hexagonal V3Ir3Ge2Si (#189) by PET-OMat-S (machine-learned potential) => G_VRH 84.57 GPa, Young's modulus (Voigt–Reuss–Hill average) 219.6 GPa, stiffness matrix element C11 315.4 GPa, stiffness matrix element C12 123.8 GPa, stiffness matrix element C13 130.1 GPa, stiffness matrix element C33 246.2 GPa
Hf3NbN4 (Fmmm) by PET-OMat-S (machine-learned potential) => G_VRH 124.2 GPa, Young's modulus (Voigt–Reuss–Hill average) 321.4 GPa, highest phonon frequency at q = 0 for the cell used in the calculation 550.9 1/cm, relative energy vs. Pmmm ordering -8.217 meV per atom, νH 0.294, aggregate compressional wave velocity VP 5.876 km s⁻¹
trigonal Mn2Co3Al (#164) by MACE-MPA-0 (machine-learned potential) => G_VRH 103.1 GPa, Young's modulus (Voigt–Reuss–Hill average) 258.4 GPa, stiffness matrix element C11 343.2 GPa, stiffness matrix element C12 107.1 GPa, stiffness matrix element C13 77.96 GPa, stiffness matrix element C33 357.3 GPa
rhombohedral RbBiSTe (#160) by SevenNet-0 (machine-learned potential) => G_VRH 10.42 GPa, Young's modulus (Voigt–Reuss–Hill average) 27.70 GPa, stiffness matrix element C11 40.90 GPa, stiffness matrix element C12 22.16 GPa, stiffness matrix element C13 19.03 GPa, stiffness matrix element C33 40.94 GPa